Simulation summary

Formula	Space group	System	Method	Remark	Result
TiGePTe2	R3m	-	LDA	-	DOS within ~0.2 eV of EF 0.436 states/eV per atom
LuRu2Si2	I4/mmm	(100) surface, 4.2 Å film	PBEsol	-	DOS within ~0.2 eV of EF 1.020 states/eV per atom
ScS	-	(110) surface slab, thickness t ≈ 9 Å	PBEsol	-	DOS within ~0.2 eV of EF 0.713 states/eV per atom
ZrTiFe2H2	Amm2	-	r2SCAN	doubtful	DOS within ~0.2 eV of EF 0.570 states/eV per atom; spin polarisation near the Fermi level -39.74 %; largest local magnetic moment (spin contribution) 1.821 μ_B
rock-salt TiN(110) surface	Fm-3m	slab thickness = 6.0 Å	rVV10	-	DOS within ~0.2 eV of EF 0.579 states/eV per atom
Cd3SSe2	P-3m1	-	PBEsol	doubtful	DOS within ~0.2 eV of EF 0.157 states/eV per atom
Ti8CN3(100) surface	Cmmm	slab thickness = 7.0 Å	r2SCAN	-	DOS within ~0.2 eV of EF 0.840 states/eV per atom
AgIn	-	(100) film, about 7 Å thick (on the ordered crystal's own axes), with Al for the outermost In	r2SCAN	-	DOS within ~0.2 eV of EF 0.308 states/eV per atom